interstitial Zn near the interface of amorphous SiO2 on amorphous InGaZnO4 (model 2), 0.7 Å into the amorphous SiO2 from interface 1, bonded to 4 O at charge +2, bonded to 4 O at charge 0 by HISS (remark: one site in one model; a metastable level in HSE06; includes a wider rearrangement of the stack; not converged with the cell's size; the same calculation in HSE06 missed its lab check) -> transition level above valence band of amorphous InGaZnO4 (+2/+1) 3.50 eV, transition level above valence band of amorphous InGaZnO4 (+1/0) 2.56 eV